First-principles data

1. Zn4Pt3Pd [#123], on the lattice of PdAu3Zn4: DFT-r2SCAN mean NN distance 2.701 angstrom, mean first-shell distance at the Pt site 2.843 angstrom
2. V4NbZr [#216], +1% uniaxial strain along [111], other dimensions held: DFT-r2SCAN mean NN distance 2.701 angstrom, shortest V–X distance (X in the first shell) 2.548 angstrom, maximum distance from V to its first-shell neighbors 2.577 angstrom